Relaxed structures from a DFT study of Ga on Si's site next to interstitial H in SiC (P63mc)

They can include metastable forms and reference structures, such as a clean host or a free molecule. Learned potentials proposed many of the starting structures, and made any amorphous part.

A periodic cell (C80GaHSi79), relaxed in HSE06:
161
Lattice="-6.1457 10.6446 0 7.6821 -2.6612 -10.0564 -12.2914 -5.3223 0" pbc="T T T"
Si -3.07 -5.324 -10.054
Si -4.611 -2.663 -10.053
Si -1.537 -2.661 -10.053
Si -6.149 0 -10.055
Si -3.076 0.001 -10.053
Si 0 -0.001 -10.053
Si -1.533 2.661 -10.054
Si 0.003 5.32 -10.055
H -8.652 2.782 -8.295
C -7.553 2.8 -8.271
C -6.147 -5.319 -8.171
C -3.07 -5.323 -8.166
C -7.675 -2.684 -8.172
C -4.615 -2.659 -8.169
C -1.542 -2.659 -8.168
C 4.582 -2.66 -8.175
C 1.537 -2.645 -8.172
C -9.225 -0.147 -8.216
C -6.164 -0.001 -8.169
C -3.082 0.003 -8.168
C -0.009 -0.008 -8.168
C 3.073 -0.002 -8.172
C 1.519 2.624 -8.174
C -10.847 2.7 -8.202
C -4.626 2.668 -8.172
C -1.544 2.66 -8.169
C -3.07 5.325 -8.173
C 0.001 5.318 -8.168
C -6.11 5.371 -8.176
Si -4.622 -6.215 -7.539
Si -6.148 -3.556 -7.542
Si -3.079 -3.544 -7.54
Si 0.009 -3.518 -7.54
Si -7.691 -0.919 -7.543
Si -4.619 -0.885 -7.54
Si -1.546 -0.887 -7.54
Si 1.536 -0.881 -7.541
Si 4.606 -0.887 -7.544
Si -6.156 1.765 -7.537
Si -3.083 1.778 -7.542
Si -0.014 1.759 -7.541
Si 3.071 1.765 -7.544
Si -4.603 4.445 -7.541
Si -1.537 4.435 -7.542
Si 1.524 4.382 -7.55
Si -7.631 4.523 -7.541
Si -3.085 7.1 -7.542
Si -0.036 7.106 -7.549
Ga -9.452 1.569 -7.387
C -7.683 -6.21 -5.652
C -6.147 -3.55 -5.651
C -9.221 -3.549 -5.651
C -4.616 -0.885 -5.651
C 1.535 -0.885 -5.65
C -6.158 1.778 -5.654
C -3.08 1.777 -5.652
C -7.677 4.439 -5.656
C -4.61 4.439 -5.651
C -1.537 4.436 -5.652
C -3.076 7.098 -5.651
C -3.076 -3.547 -5.649
C -10.754 -0.89 -5.649
C -7.689 -0.888 -5.649
C -1.542 -0.886 -5.65
C -12.293 1.776 -5.649
C -0.005 1.772 -5.65
C -10.753 4.429 -5.647
C -6.147 7.102 -5.649
C -9.225 1.766 -5.49
Si -6.142 -5.326 -5.033
Si -7.683 -2.66 -5.033
Si -4.612 -2.661 -5.029
Si -1.539 -2.659 -5.027
Si -9.218 -0.016 -4.978
Si -6.154 0 -5.03
Si -3.078 0.001 -5.03
Si -0.003 -0.001 -5.028
Si 3.073 0 -5.03
Si -10.765 2.665 -4.986
Si -7.685 2.665 -5.008
Si -4.614 2.665 -5.031
Si -1.539 2.663 -5.031
Si 1.534 2.658 -5.028
Si -9.219 5.322 -5.03
Si -6.143 5.327 -5.026
Si -3.071 5.324 -5.03
Si 0.001 5.322 -5.03
Si -4.609 7.987 -5.027
Si -1.537 7.984 -5.028
C -7.68 -2.655 -3.15
C -12.284 5.319 -3.151
C -9.214 -5.321 -3.143
C -10.755 -2.664 -3.141
C -4.608 -2.661 -3.144
C -12.29 -0.001 -3.141
C -9.22 -0.017 -3.106
C -6.148 0.004 -3.145
C -3.076 0 -3.147
C -0.002 -0.002 -3.144
C -13.828 2.661 -3.142
C -10.768 2.666 -3.11
C -7.676 2.668 -3.125
C -4.61 2.662 -3.146
C -1.536 2.662 -3.147
C -9.216 5.321 -3.143
C -6.145 5.322 -3.144
C -3.07 5.321 -3.147
C -7.682 7.983 -3.142
C -4.609 7.982 -3.143
Si -10.757 -4.436 -2.518
Si -7.664 -4.426 -2.54
Si -12.291 -1.776 -2.513
Si -9.217 -1.785 -2.5
Si -6.142 -1.77 -2.518
Si -3.071 -1.774 -2.515
Si -13.827 0.886 -2.513
Si -10.758 0.885 -2.5
Si -7.682 0.888 -2.505
Si -4.61 0.889 -2.517
Si -1.54 0.888 -2.52
Si -15.363 3.546 -2.518
Si -9.219 3.549 -2.504
Si -6.142 3.549 -2.506
Si -3.071 3.547 -2.517
Si -12.298 3.551 -2.501
Si -10.751 6.209 -2.516
Si -7.68 6.208 -2.513
Si -4.606 6.204 -2.52
Si -6.145 8.868 -2.513
C -13.787 6.234 -0.665
C -10.748 -4.437 -0.624
C -12.288 -1.776 -0.621
C -9.214 -1.779 -0.612
C -6.136 -1.764 -0.627
C -13.827 0.887 -0.621
C -10.757 0.886 -0.612
C -7.682 0.887 -0.616
C -4.608 0.89 -0.627
C -1.54 0.889 -0.636
C -9.219 3.548 -0.615
C -6.143 3.545 -0.619
C -3.07 3.545 -0.626
C -15.36 3.554 -0.624
C -12.296 3.552 -0.613
C -10.747 6.211 -0.623
C -7.679 6.207 -0.621
C -4.605 6.197 -0.638
C -9.214 8.871 -0.623
C -6.143 8.867 -0.623
Si -15.308 5.352 -0.091
Si -7.666 -2.646 -0.007
Si -6.142 0.007 0
Si -3.074 0.002 -0.005
Si -0.011 -0.003 -0.004
Si -4.606 2.661 -0.001
Si -1.536 2.658 -0.001
Si -12.283 5.327 -0.005
Si -6.144 5.316 -0.003
Si -3.072 5.317 -0.002
Si -10.75 7.986 -0.003
Si -4.61 7.968 -0.009

A periodic cell (C80GaHSi79, charge -2), relaxed in HSE06:
161
Lattice="-6.1457 10.6446 0 7.6821 -2.6612 -10.0564 -12.2914 -5.3223 0" pbc="T T T"
Si 1.537 2.66 -10.051
Ga -3.069 5.32 -10.045
C -6.148 -5.32 -8.176
C -3.075 -5.323 -8.174
C -7.684 -2.662 -8.172
C -4.61 -2.659 -8.175
C -1.535 -2.66 -8.175
C 1.54 -2.662 -8.174
C 4.609 -2.656 -8.162
C -9.217 0 -8.17
C -6.148 -0.001 -8.173
C -3.072 0.003 -8.178
C 0.003 0.002 -8.172
C 3.073 -0.001 -8.17
C -10.756 2.66 -8.174
C -7.683 2.66 -8.176
C -4.614 2.66 -8.164
C -1.537 2.66 -8.16
C 1.541 2.659 -8.161
C -6.143 5.321 -8.181
C 0.002 5.323 -8.159
C -3.075 5.323 -8.044
Si -7.675 4.437 -7.55
Si -4.614 -6.211 -7.547
Si 0.007 -3.554 -7.549
Si -6.147 -3.549 -7.544
Si -3.072 -3.547 -7.543
Si -7.683 -0.888 -7.542
Si -4.607 -0.883 -7.546
Si -1.537 -0.882 -7.548
Si 1.535 -0.892 -7.544
Si 4.609 -0.889 -7.538
Si -9.22 1.776 -7.544
Si -6.145 1.776 -7.542
Si -3.076 1.779 -7.538
Si -0.004 1.776 -7.539
Si 3.071 1.771 -7.539
Si -4.606 4.439 -7.522
Si -1.545 4.439 -7.522
Si 1.533 4.437 -7.539
Si -3.072 7.089 -7.524
Si -0.005 7.095 -7.54
C -9.222 -3.55 -5.651
C -6.15 -3.549 -5.662
C -3.074 -3.547 -5.656
C -7.684 -0.888 -5.652
C -4.61 -0.881 -5.663
C -1.538 -0.879 -5.664
C -9.22 1.775 -5.651
C -6.15 1.774 -5.654
C -10.763 4.432 -5.664
C -7.679 4.433 -5.667
C -6.139 7.092 -5.663
C -7.681 -6.205 -5.648
C -10.753 -0.886 -5.646
C 1.535 -0.886 -5.649
C -12.293 1.774 -5.645
C -3.077 1.775 -5.646
C -0.001 1.774 -5.647
C -4.627 4.431 -5.627
C -1.528 4.43 -5.627
C -3.072 7.11 -5.63
Si -9.218 -5.324 -5.025
Si -6.141 -5.318 -5.014
Si -7.683 -2.665 -5.029
Si -4.618 -2.654 -5.03
Si -1.523 -2.656 -5.043
Si -12.292 -0.001 -5.02
Si -9.217 0.001 -5.026
Si -6.143 0.003 -5.03
Si -3.074 -0.003 -5.014
Si -0.003 0 -5.026
Si -13.828 2.667 -5.02
Si -10.757 2.664 -5.026
Si -7.681 2.665 -5.029
Si -4.614 2.662 -5.018
Si -1.54 2.659 -5.02
Si 1.535 2.661 -5.027
Si -9.217 5.311 -5.044
Si -6.157 5.326 -5.005
Si -3.078 5.323 -5.029
Si -4.61 7.984 -5.022
C -7.699 -2.664 -3.153
C -4.657 -2.633 -3.179
C -6.151 0.011 -3.154
C -9.217 5.262 -3.201
C -7.628 8.014 -3.199
C -9.216 -5.322 -3.14
C -10.76 -2.659 -3.143
C -12.293 -0.002 -3.136
C -9.219 0 -3.141
C -3.074 -0.021 -3.141
C 0.005 0.008 -3.141
C -13.82 2.663 -3.137
C -10.758 2.653 -3.141
C -7.679 2.656 -3.146
C -4.615 2.658 -3.135
C -1.541 2.656 -3.136
C -12.272 5.333 -3.142
C -6.178 5.339 -3.125
C -3.079 5.323 -3.138
C -4.6 7.985 -3.138
Si -10.753 -4.434 -2.514
Si -7.662 -4.438 -2.518
Si -3.061 -1.872 -2.485
Si -12.298 -1.778 -2.512
Si -9.222 -1.777 -2.513
Si -6.165 -1.763 -2.522
Si -13.833 0.887 -2.513
Si -10.756 0.887 -2.511
Si -7.676 0.891 -2.513
Si -4.6 0.872 -2.516
Si -1.55 0.873 -2.512
Si -15.358 3.546 -2.513
Si -9.215 3.541 -2.524
Si -3.079 3.546 -2.515
Si -12.284 3.565 -2.512
Si -6.152 3.565 -2.514
Si -10.662 6.25 -2.485
Si -4.631 6.206 -2.514
Si -7.791 6.273 -2.483
Si -6.137 8.873 -2.522
H -9.212 7.094 -1.897
C -6.237 -1.722 -0.669
C -10.754 -4.434 -0.623
C -12.295 -1.768 -0.622
C -9.24 -1.776 -0.623
C -13.832 0.879 -0.621
C -10.755 0.887 -0.622
C -7.686 0.901 -0.622
C -4.608 0.885 -0.622
C -1.524 0.908 -0.62
C -15.357 3.547 -0.622
C -12.302 3.527 -0.62
C -9.207 3.536 -0.627
C -6.143 3.548 -0.619
C -3.077 3.547 -0.622
C -10.769 6.093 -0.634
C -13.828 6.208 -0.625
C -7.666 6.201 -0.591
C -4.606 6.209 -0.619
C -9.122 8.941 -0.634
C -6.123 8.87 -0.624
Si -10.762 -2.66 -0.003
Si -7.682 -2.651 -0.017
Si -12.291 0.002 -0.003
Si -9.216 0 -0.005
Si -6.154 -0.007 -0.014
Si -3.058 0.005 -0.002
Si 0 -0.002 -0.007
Si -16.895 2.662 -0.004
Si -13.828 2.653 -0.003
Si -10.751 2.666 -0.008
Si -7.683 2.663 -0.005
Si -4.613 2.653 -0.004
Si -1.536 2.667 -0.004
Si -15.359 5.325 -0.007
Si -12.289 5.307 -0.003
Si -9.227 5.317 -0.001
Si -3.078 5.319 -0.003
Si -7.679 7.993 0

A periodic cell (C80GaHSi79), relaxed in DD-r2SCAN (15.1% exact exchange):
161
Lattice="-6.1389 10.6329 0 7.6736 -2.6582 -10.0476 -12.2778 -5.3164 0" pbc="T T T"
Si -3.066 -5.318 -10.045
Si -4.606 -2.66 -10.044
Si -1.535 -2.659 -10.044
Si -6.142 0 -10.046
Si -3.072 0.001 -10.044
Si 0 -0.001 -10.044
Si -1.531 2.658 -10.045
Si 0.003 5.314 -10.046
H -8.628 2.756 -8.271
C -7.536 2.797 -8.265
C -6.14 -5.313 -8.163
C -3.066 -5.317 -8.16
C -7.667 -2.68 -8.165
C -4.609 -2.657 -8.162
C -1.54 -2.656 -8.161
C 4.577 -2.657 -8.168
C 1.535 -2.643 -8.165
C -9.215 -0.145 -8.208
C -6.156 -0.001 -8.162
C -3.078 0.003 -8.161
C -0.009 -0.008 -8.162
C 3.069 -0.002 -8.165
C 1.518 2.622 -8.167
C -10.836 2.696 -8.195
C -4.617 2.664 -8.165
C -1.541 2.657 -8.162
C -3.066 5.319 -8.166
C 0 5.312 -8.161
C -6.103 5.364 -8.169
Si -4.616 -6.208 -7.532
Si -6.141 -3.552 -7.536
Si -3.075 -3.541 -7.533
Si 0.009 -3.515 -7.534
Si -7.683 -0.917 -7.536
Si -4.613 -0.885 -7.533
Si -1.544 -0.887 -7.533
Si 1.534 -0.88 -7.535
Si 4.601 -0.886 -7.537
Si -6.144 1.763 -7.53
Si -3.078 1.775 -7.535
Si -0.013 1.757 -7.534
Si 3.068 1.763 -7.537
Si -4.598 4.44 -7.534
Si -1.535 4.43 -7.535
Si 1.522 4.377 -7.543
Si -7.623 4.516 -7.535
Si -3.081 7.092 -7.536
Si -0.036 7.098 -7.542
Ga -9.451 1.566 -7.38
C -7.669 4.434 -5.652
C -7.674 -6.203 -5.647
C -9.21 -3.546 -5.646
C -6.14 -3.546 -5.646
C -3.072 -3.543 -5.645
C -10.742 -0.89 -5.644
C -7.681 -0.887 -5.643
C -4.61 -0.885 -5.646
C -1.54 -0.885 -5.645
C 1.533 -0.884 -5.645
C -12.279 1.773 -5.644
C -6.151 1.775 -5.649
C -3.076 1.774 -5.647
C -0.005 1.77 -5.645
C -10.741 4.424 -5.642
C -4.604 4.434 -5.646
C -1.536 4.431 -5.647
C -6.139 7.094 -5.644
C -3.072 7.09 -5.646
C -9.215 1.763 -5.489
Si -6.135 -5.32 -5.028
Si -7.675 -2.658 -5.028
Si -4.607 -2.658 -5.025
Si -1.537 -2.657 -5.023
Si -9.208 -0.016 -4.974
Si -6.146 0 -5.026
Si -3.074 0.001 -5.026
Si -0.003 -0.001 -5.024
Si 3.07 0 -5.026
Si -10.752 2.662 -4.982
Si -7.677 2.661 -5.006
Si -4.609 2.661 -5.026
Si -1.537 2.659 -5.026
Si 1.533 2.655 -5.023
Si -9.209 5.316 -5.026
Si -6.136 5.32 -5.022
Si -3.067 5.317 -5.025
Si 0 5.316 -5.025
Si -4.604 7.977 -5.022
Si -1.536 7.975 -5.024
C -9.204 -5.315 -3.14
C -10.743 -2.661 -3.138
C -7.671 -2.652 -3.148
C -4.603 -2.658 -3.141
C -12.277 -0.001 -3.138
C -9.21 -0.017 -3.104
C -6.141 0.004 -3.142
C -3.072 0 -3.144
C -0.001 -0.002 -3.141
C -13.813 2.658 -3.139
C -10.756 2.663 -3.108
C -7.667 2.664 -3.124
C -4.605 2.659 -3.143
C -1.534 2.658 -3.144
C -12.271 5.313 -3.148
C -9.205 5.314 -3.141
C -6.138 5.316 -3.142
C -3.066 5.315 -3.144
C -7.673 7.974 -3.14
C -4.604 7.973 -3.14
Si -10.745 -4.432 -2.515
Si -7.656 -4.421 -2.537
Si -12.277 -1.774 -2.511
Si -9.207 -1.782 -2.498
Si -6.135 -1.768 -2.516
Si -3.068 -1.772 -2.512
Si -13.811 0.885 -2.511
Si -10.745 0.883 -2.498
Si -7.673 0.886 -2.503
Si -4.604 0.888 -2.515
Si -1.538 0.887 -2.517
Si -15.346 3.542 -2.515
Si -12.284 3.547 -2.499
Si -9.208 3.545 -2.502
Si -6.136 3.545 -2.505
Si -3.068 3.543 -2.514
Si -10.739 6.202 -2.514
Si -7.671 6.201 -2.511
Si -4.601 6.197 -2.517
Si -6.138 8.859 -2.51
C -13.772 6.227 -0.664
C -10.736 -4.433 -0.623
C -12.275 -1.774 -0.62
C -9.204 -1.777 -0.612
C -6.129 -1.762 -0.627
C -13.812 0.886 -0.621
C -10.745 0.885 -0.612
C -7.673 0.886 -0.616
C -4.603 0.889 -0.626
C -1.538 0.888 -0.635
C -12.282 3.548 -0.613
C -9.208 3.544 -0.614
C -6.136 3.541 -0.619
C -3.066 3.541 -0.625
C -15.343 3.55 -0.623
C -10.734 6.204 -0.623
C -7.67 6.2 -0.621
C -4.6 6.191 -0.637
C -9.204 8.861 -0.623
C -6.136 8.857 -0.622
Si -15.291 5.346 -0.089
Si -7.658 -2.644 -0.007
Si -6.135 0.007 0
Si -3.071 0.002 -0.005
Si -0.011 -0.003 -0.003
Si -4.601 2.658 -0.001
Si -1.534 2.655 -0.001
Si -12.269 5.321 -0.005
Si -6.137 5.31 -0.003
Si -3.069 5.311 -0.001
Si -10.738 7.977 -0.002
Si -4.605 7.96 -0.007

A periodic cell (C80GaHSi79, charge -2), relaxed in DD-r2SCAN (15.1% exact exchange):
161
Lattice="-6.1389 10.6329 0 7.6736 -2.6582 -10.0476 -12.2778 -5.3164 0" pbc="T T T"
Si 1.535 2.658 -10.043
Ga -3.066 5.315 -10.036
Si 0.003 5.327 -10.046
C -6.141 -5.314 -8.169
C -3.071 -5.317 -8.168
C -7.676 -2.659 -8.165
C -4.605 -2.656 -8.168
C -1.533 -2.657 -8.168
C 1.538 -2.659 -8.167
C 4.605 -2.653 -8.156
C -9.207 0 -8.163
C -6.141 -0.001 -8.166
C -3.069 0.003 -8.171
C 0.003 0.002 -8.165
C 3.07 -0.001 -8.164
C -10.744 2.657 -8.167
C -7.674 2.657 -8.169
C -4.609 2.657 -8.157
C -1.535 2.657 -8.153
C 1.539 2.657 -8.154
C -6.136 5.315 -8.174
C 0.002 5.318 -8.152
C -3.071 5.317 -8.039
Si -4.609 -6.204 -7.54
Si -6.14 -3.545 -7.537
Si -3.069 -3.543 -7.536
Si 0.007 -3.549 -7.542
Si -7.674 -0.886 -7.535
Si -4.602 -0.882 -7.539
Si -1.535 -0.881 -7.541
Si 1.534 -0.891 -7.537
Si 4.604 -0.888 -7.532
Si -9.209 1.774 -7.538
Si -6.137 1.775 -7.536
Si -3.072 1.777 -7.532
Si -0.004 1.774 -7.533
Si 3.068 1.769 -7.533
Si -7.666 4.432 -7.544
Si -4.6 4.435 -7.516
Si -1.544 4.435 -7.516
Si 1.531 4.432 -7.533
Si -3.069 7.081 -7.518
Si -0.005 7.088 -7.533
C -6.144 -3.545 -5.657
C -3.07 -3.543 -5.651
C -4.605 -0.88 -5.658
C -1.536 -0.878 -5.659
C -10.75 4.428 -5.659
C -7.67 4.428 -5.662
C -6.132 7.085 -5.658
C -7.672 -6.198 -5.643
C -9.211 -3.546 -5.646
C -10.742 -0.885 -5.641
C -7.675 -0.887 -5.647
C 1.533 -0.885 -5.645
C -12.28 1.772 -5.641
C -9.21 1.773 -5.647
C -6.143 1.772 -5.649
C -3.073 1.773 -5.641
C -0.001 1.773 -5.642
C -4.621 4.427 -5.623
C -1.527 4.425 -5.623
C -3.068 7.102 -5.625
Si -9.207 -5.318 -5.02
Si -6.134 -5.312 -5.009
Si -7.675 -2.662 -5.024
Si -4.613 -2.651 -5.025
Si -1.521 -2.652 -5.038
Si -12.278 -0.001 -5.016
Si -9.207 0.001 -5.021
Si -6.137 0.003 -5.025
Si -3.071 -0.003 -5.009
Si -0.003 0 -5.022
Si -13.813 2.664 -5.016
Si -10.745 2.661 -5.022
Si -7.672 2.662 -5.025
Si -4.609 2.659 -5.014
Si -1.538 2.656 -5.015
Si 1.533 2.658 -5.023
Si -9.207 5.305 -5.039
Si -6.149 5.32 -5.001
Si -3.075 5.317 -5.023
Si -4.605 7.975 -5.018
C -7.69 -2.66 -3.151
C -4.653 -2.629 -3.178
C -6.144 0.011 -3.152
C -9.207 5.255 -3.199
C -7.618 8.006 -3.198
C -9.206 -5.316 -3.138
C -10.748 -2.656 -3.14
C -12.279 -0.002 -3.134
C -9.209 0.001 -3.139
C -3.071 -0.021 -3.138
C 0.005 0.008 -3.139
C -10.746 2.65 -3.139
C -13.805 2.66 -3.134
C -7.67 2.653 -3.144
C -4.609 2.656 -3.133
C -1.539 2.653 -3.134
C -12.259 5.327 -3.14
C -6.17 5.333 -3.123
C -3.075 5.317 -3.136
C -4.594 7.976 -3.136
Si -10.741 -4.429 -2.512
Si -7.653 -4.432 -2.516
Si -3.058 -1.873 -2.481
Si -12.284 -1.775 -2.51
Si -9.211 -1.775 -2.511
Si -6.158 -1.761 -2.519
Si -13.817 0.887 -2.511
Si -10.744 0.886 -2.51
Si -7.667 0.89 -2.511
Si -4.594 0.871 -2.514
Si -1.548 0.872 -2.51
Si -15.341 3.543 -2.511
Si -9.205 3.538 -2.523
Si -3.076 3.542 -2.513
Si -12.27 3.561 -2.51
Si -6.145 3.562 -2.513
Si -10.648 6.245 -2.481
Si -4.626 6.199 -2.512
Si -7.784 6.267 -2.481
Si -6.13 8.864 -2.52
H -9.201 7.086 -1.91
C -6.228 -1.721 -0.668
C -10.741 -4.429 -0.623
C -12.281 -1.766 -0.622
C -9.229 -1.773 -0.623
C -13.817 0.879 -0.621
C -10.743 0.886 -0.622
C -7.677 0.899 -0.622
C -4.603 0.884 -0.622
C -1.522 0.907 -0.62
C -15.34 3.543 -0.622
C -12.288 3.524 -0.62
C -9.197 3.533 -0.626
C -6.136 3.544 -0.619
C -3.073 3.543 -0.622
C -10.756 6.089 -0.633
C -13.812 6.202 -0.625
C -7.659 6.195 -0.59
C -4.601 6.203 -0.618
C -9.113 8.929 -0.633
C -6.116 8.86 -0.624
Si -10.75 -2.657 -0.003
Si -7.672 -2.648 -0.017
Si -12.277 0.002 -0.003
Si -9.206 0 -0.005
Si -6.147 -0.008 -0.014
Si -3.055 0.004 -0.003
Si 0 -0.002 -0.007
Si -16.876 2.66 -0.004
Si -13.812 2.651 -0.003
Si -10.74 2.663 -0.008
Si -7.674 2.66 -0.005
Si -4.608 2.65 -0.005
Si -1.535 2.663 -0.004
Si -15.341 5.319 -0.007
Si -12.274 5.303 -0.004
Si -9.217 5.312 0.001
Si -3.074 5.313 -0.003

A periodic cell (C80GaHSi79), relaxed in r2SCAN:
161
Lattice="-6.1558 10.6621 0 7.6947 -2.6655 -10.0771 -12.3115 -5.3311 0" pbc="T T T"
Si -3.075 -5.333 -10.074
Si -4.619 -2.667 -10.073
Si -1.539 -2.666 -10.073
Si -6.159 0 -10.075
Si -3.08 0.001 -10.073
Si 0 -0.001 -10.074
Si -1.535 2.665 -10.075
Si 0.003 5.329 -10.076
H -8.643 2.744 -8.283
C -7.549 2.808 -8.291
C -6.157 -5.327 -8.188
C -3.075 -5.332 -8.184
C -7.688 -2.686 -8.189
C -4.622 -2.664 -8.186
C -1.544 -2.663 -8.185
C 4.589 -2.664 -8.193
C 1.539 -2.65 -8.189
C -9.242 -0.146 -8.232
C -6.172 -0.001 -8.186
C -3.086 0.003 -8.185
C -0.009 -0.008 -8.186
C 3.078 -0.001 -8.189
C 1.522 2.629 -8.191
C -10.869 2.704 -8.22
C -4.628 2.672 -8.19
C -1.544 2.664 -8.187
C -3.075 5.334 -8.19
C 0 5.326 -8.186
C -6.12 5.38 -8.193
Si -4.629 -6.225 -7.554
Si -6.158 -3.561 -7.558
Si -3.084 -3.551 -7.555
Si 0.009 -3.525 -7.556
Si -7.704 -0.918 -7.558
Si -4.626 -0.887 -7.556
Si -1.548 -0.889 -7.556
Si 1.539 -0.882 -7.557
Si 4.614 -0.888 -7.559
Si -6.159 1.769 -7.553
Si -3.085 1.78 -7.558
Si -0.012 1.762 -7.556
Si 3.077 1.768 -7.559
Si -1.539 4.442 -7.558
Si 1.525 4.388 -7.565
Si -7.644 4.529 -7.558
Si -4.61 4.453 -7.556
Si -3.09 7.112 -7.558
Si -0.038 7.117 -7.564
Ga -9.488 1.565 -7.398
C -7.695 -6.22 -5.663
C -9.236 -3.555 -5.663
C -6.157 -3.556 -5.663
C -3.08 -3.553 -5.661
C -10.772 -0.893 -5.661
C -7.702 -0.889 -5.66
C -4.623 -0.887 -5.662
C -1.544 -0.888 -5.662
C 1.537 -0.886 -5.662
C -12.314 1.778 -5.661
C -6.167 1.78 -5.666
C -3.084 1.779 -5.664
C -0.005 1.775 -5.662
C -10.771 4.436 -5.658
C -7.69 4.446 -5.669
C -4.617 4.446 -5.663
C -1.54 4.443 -5.664
C -6.156 7.113 -5.661
C -3.081 7.109 -5.663
C -9.242 1.767 -5.504
Si -6.152 -5.335 -5.043
Si -7.696 -2.665 -5.043
Si -4.619 -2.665 -5.039
Si -1.541 -2.664 -5.037
Si -9.234 -0.017 -4.988
Si -6.163 0 -5.04
Si -3.083 0.001 -5.04
Si -0.003 -0.001 -5.038
Si 3.078 0 -5.04
Si -10.783 2.67 -4.995
Si -7.698 2.668 -5.022
Si -4.621 2.669 -5.041
Si -1.542 2.667 -5.04
Si 1.537 2.662 -5.037
Si -9.234 5.33 -5.04
Si -6.153 5.335 -5.036
Si -3.076 5.332 -5.04
Si 0 5.33 -5.039
Si -4.617 7.999 -5.037
Si -1.54 7.997 -5.038
C -7.692 -2.66 -3.157
C -4.616 -2.665 -3.151
C -6.158 0.004 -3.152
C -3.081 0 -3.153
C -0.002 -0.002 -3.15
C -4.618 2.667 -3.153
C -1.539 2.666 -3.154
C -12.304 5.328 -3.157
C -9.231 5.329 -3.15
C -6.155 5.33 -3.151
C -3.075 5.329 -3.154
C -9.229 -5.329 -3.15
C -10.772 -2.669 -3.147
C -12.311 -0.001 -3.148
C -9.236 -0.017 -3.113
C -13.851 2.665 -3.148
C -10.786 2.67 -3.117
C -7.689 2.671 -3.134
C -7.695 7.996 -3.149
C -4.616 7.996 -3.149
Si -10.775 -4.444 -2.522
Si -7.676 -4.433 -2.545
Si -12.311 -1.779 -2.518
Si -9.232 -1.787 -2.505
Si -6.152 -1.773 -2.523
Si -3.076 -1.777 -2.52
Si -13.85 0.887 -2.518
Si -10.775 0.886 -2.505
Si -7.694 0.889 -2.51
Si -4.617 0.89 -2.522
Si -1.542 0.89 -2.524
Si -15.388 3.552 -2.523
Si -12.317 3.557 -2.506
Si -9.233 3.554 -2.509
Si -6.153 3.554 -2.513
Si -3.076 3.553 -2.522
Si -10.768 6.219 -2.521
Si -7.692 6.218 -2.518
Si -4.614 6.214 -2.524
Si -6.155 8.883 -2.517
C -13.809 6.244 -0.667
C -10.765 -4.445 -0.625
C -12.308 -1.779 -0.622
C -9.229 -1.782 -0.614
C -6.145 -1.767 -0.629
C -13.85 0.889 -0.622
C -10.774 0.888 -0.614
C -7.694 0.889 -0.618
C -4.616 0.892 -0.629
C -1.542 0.891 -0.637
C -15.386 3.56 -0.625
C -12.315 3.558 -0.615
C -9.233 3.554 -0.616
C -6.153 3.551 -0.621
C -3.075 3.552 -0.627
C -10.764 6.221 -0.625
C -7.691 6.217 -0.623
C -4.613 6.208 -0.639
C -9.229 8.886 -0.625
C -6.153 8.882 -0.624
Si -15.333 5.362 -0.088
Si -7.679 -2.651 -0.007
Si -6.152 0.007 0
Si -3.08 0.002 -0.005
Si -0.01 -0.003 -0.003
Si -4.614 2.666 -0.001
Si -1.538 2.663 0
Si -12.302 5.336 -0.005
Si -6.154 5.325 -0.003
Si -3.077 5.326 -0.001
Si -10.767 8 -0.002
Si -4.618 7.982 -0.007
